First-principles data

At the r2SCAN+rVV10 level, a neutral Sc vacancy in SrScAs (P4/nmm) (48-atom cell, from the pure elements) shows an E_f of 0.83 eV.

At the r2SCAN+rVV10 level, a neutral F-site vacancy (V_F) (site 1 of 2) in K5F4Cl (R-3m) (40-atom simulation cell, with respect to the elemental phases) shows an E_f of 6.59 eV.

According to GGA-PBEsol, a neutral Te-site vacancy (V_Te) in a sheet of RhTeBr (36-atom simulation cell, with respect to the elemental phases) (remark: doubtful) has an E_f of 3.43 eV.

According to r2SCAN+D3(BJ), a neutral Cd-site vacancy (V_Cd) (site 1 of 2) in CdO (P63mc) (in the oxygen-rich limit, using a cell of 32 atoms) (remark: doubtful: it includes the strain energy of another functional's geometry) has an E_f of 3.36 eV.

According to rVV10, a neutral Sb-site vacancy (V_Sb) (site 2 of 4) in Bi2Sb4Se3Te6 (P3m1) (45-atom simulation cell, with respect to the elemental phases) has an E_f of 2.03 eV.

According to HSE06, a neutral Sb vacancy (site 1 of 3) in In6Ga2As5Sb3 (Cm) (32-atom cell, from the pure elements) (remark: doubtful: it includes the strain energy of another functional's geometry) has an E_f of 2.38 eV.

According to GGA-PBEsol, a neutral Rh-on-Cu antisite defect (Rh_Cu) (next to 6 Cu, 4 Pt and 2 Rh) in RhPt2Cu5 (I4/mmm) (32-atom simulation cell, with respect to the elemental phases) has an E_f of 0.24 eV.

At the MACE-MPA-0+D3(BJ) (machine-learned potential) level, a neutral S-site vacancy (V_S) (site 3 of 4) in Cd4ZnS4Te (Imm2) (30-atom simulation cell, with respect to the elemental phases) shows an E_f of 3.08 eV.

At the mBEEF level, a neutral Se-site vacancy (V_Se) (site 2 of 9) in Hf4TaSSe9 (P1) (30-atom simulation cell, with respect to the elemental phases) (remark: doubtful: it includes the strain energy of another functional's geometry) shows an E_f of 2.80 eV.

At the r²SCAN level, a neutral In vacancy in ZrCoZnIn (F-43m) (32-atom cell, from the pure elements) shows an E_f of 0.99 eV.

At the rVV10 level, a neutral Sn-site vacancy (V_Sn) (next to 2 S and 4 Se) in HfSn3S6Se2 (Pm) (24-atom simulation cell, with respect to the elemental phases) (remark: doubtful) shows an E_f of 3.11 eV.

At the r2SCAN+SOC level, a neutral Nb-site vacancy (V_Nb) in Nb2CuSn (P4/mmm) (32-atom simulation cell, with respect to the elemental phases) (remark: doubtful: it includes the strain energy of another functional's geometry) shows an E_f of 1.39 eV.

According to r²SCAN, a neutral In vacancy (site 2 of 5) in MgIn12Sn3 (P4/mmm) (32-atom cell, from the pure elements) has an E_f of 0.42 eV.

According to r²SCAN, a neutral Rh vacancy in Zr5Rh2Pt (Fmmm) (32-atom cell, from the pure elements) has an E_f of 2.05 eV.

At the r²SCAN level, a neutral Sn-site vacancy (V_Sn) in La3Zn2Sn2 (Immm) (35-atom simulation cell, with respect to the elemental phases) shows an E_f of 3.24 eV.

At the LDA level, a neutral Ge-site vacancy (V_Ge) (site 3 of 7) in SnGe7Se7Te (Pm) (32-atom simulation cell, with respect to the elemental phases) (remark: doubtful: the cells may differ in a second way, such as a distortion that only some of them made, so their differences needn't come from the stated change) shows an E_f of 0.61 eV.